formula; symmetry; functional; calculated electronic band gap [eV]
Cu1 Sc1 Te2; No. 115; HSE06+D3(BJ); 2.0
Ti2SiGeO8; Pmma; DFT (r2SCAN); 1.6